The (001) surface of Sr2HfGeO6 (P4/mmm) (ending in SrO over GeO2 and, on the other side, ending in HfO2 over SrO) was studied in r²SCAN, where its average surface energy equals 1.17 J/m2, its energy of occupied surface states above the valence band maximum equals 0.61 eV and its mean surface stress (fxx + fyy)/2 (tension positive) equals 1.7 N/m.